Calculated properties

Compound  Symmetry  Functional  Result
Sr2RuCuN  P4/mmm  r2SCAN meta-GGA  quadrupole coupling size (Ru) 244 MHz; highest NQR line (Ru) 73.3 MHz; field gradient Vzz (Cu) 0.99 ×10²¹ V/m²; field gradient's asymmetry (Cu) 0.00; quadrupole coupling size (Cu) 5.26 MHz; highest NQR line (Cu) 2.63 MHz
hexagonal ZrAu$_2$Zn$_3$  P6/mmm, No. 191  r2SCAN meta-GGA  absorption of a small sphere in water (400 to 700 nm) 16 μm²/μm³; absorption of a small sphere in water (700 to 1350 nm) 5.5 μm²/μm³
monoclinic Ag$_2$Br$_3$Cl$_6$  C2/c, No. 15  HSE06 hybrid DFT  calculated band gap 0.0 eV
rhombohedral Ta$_3$V$_8$Ir  R3m, No. 160  r2SCAN meta-GGA  formation energy -0.2 eV/atom
orthorhombic Sr$_2$La$_2$O$_5$  Cmce, No. 64  r2SCAN meta-GGA  shear modulus 47.1 GPa; Young's modulus 124 GPa; Poisson ratio 0.31; density 6.17 g/cm³; hydrostatic bulk modulus 109 GPa; universal anisotropy index 1.3
AlZnCu2S4  I-42m, tetragonal  r2SCAN meta-GGA  formation energy -0.8 eV/atom
MnSbO4  Cmmm  r2SCAN+U+rVV10  hole mass (along b) 1.9 m_e; hole mass (along a) 5.9 m_e; hole mass (along c) 8.3 m_e
Fr2PaCl6  P-3m1  r2SCAN+rVV10  sizes of spin moments (with spin-orbit coupling, Pa) 0.85 μB; net spin moment (with spin-orbit coupling) 0.94 μB per formula unit